DFT results

EAM (force field) gives Ta5Al (C2/m) (at 6 GPa) (remark: doubtful: it relaxed to a cell whose proportions differ from the given one's by over 8%) a volume of 17.5 Å³/atom.
HSE06 hybrid DFT predicts that NiMnSi (P63/mmc) (remark: doubtful) has a volume of 12.5 Å³/atom.